According to DFT (r2SCAN), LaAuAl [Imm2, No. 44] has a theoretical density of 8.47 g/cc, an energy above the convex hull of competing phases of -20 meV/atom and a DOS at EF of 0.50 per eV per atom. According to DFT (r2SCAN), Ni15Al4Sn [P4/mmm, No. 123] (remark: the magnetic order is undecided) has a magnetic moment of 0.19 μB/atom.